Calculated properties

- Ag2SeI4 (I4/m), on the lattice of Ag2TeI4: EV93 computed smallest direct gap 1.604 eV
- Sc₆AsPS₄ (C2/m): r2SCAN (remark: without LO-TO splitting) highest phonon wavenumber at q = 0 (without LO–TO splitting) 341 cm⁻¹
- CuGeF₆ (P1̄), under biaxial strain of -1% in the (001) plane: r²SCAN+rVV10 magnetic moment per atom 0.12 Bohr magnetons per atom
- Zr₃S₂Se₄ (P3̄m1), ε_biax = +2% in the (0001) plane, all other strains zero: SCAN+rVV10 computed E_gap 0.86 eV
- Si₃C (Pmn2₁): AM05 D(E) averaged from about 0.2 eV below to about 0.2 eV above EF 0.151 states/eV per atom
- InK₄I₃Br₂ (C2/m): DD-r²SCANH computed E_gap 4.63 eV
- ordered Ta₀.₅Nb₀.₅VC (P3m1): PBEsol room-temperature resistivity 33.9 μΩ cm
- GaNiP (F4̄3m), using the NiAlP cell parameters: PBEsol magnetic moment per atom 0.00 Bohr magnetons per atom